Simulation summary

When the band of the symmetric C-H stretch of CH3 bonded to Si (3 modes per cell) at the reacting site before the step O-SiMe3* + AlMe2(OiPr) → O-AlMe(OiPr)* + SiMe4 (earlier: SiMe3(NMe2) binds at O-H and loses NMe2 as HNMe2) on α-cristobalite SiO₂(101) surface with 4.9 single silanol groups per nm² (lateral cell size 1.6 nm²) is calculated with GGA-PBEsol (remark: not checked against measurements; rough, from few k-points), the integrated IR absorption intensity per cell, summed over both in-plane polarisations is 7.0 km/mol.
We ran r²SCAN+rVV10 on the band of the antisymmetric C-H stretch of CH3 bonded to O (mixed with the symmetric C-H stretch of CH3 bonded to C; 2 modes per cell) at the reacting site after the step Si-H* + Hf(MeCp)2Me(OMe) → Si-Hf(MeCp)2(OMe)* + CH4 on H-terminated Si(100)-(2×1) (one H per dimer atom) (lateral cell size 1.2 nm²) (remark: not checked against measurements; the product may have lower forms) and found that its IR band intensity per simulation cell (electric field along the surface normal) is 9.1 km/mol.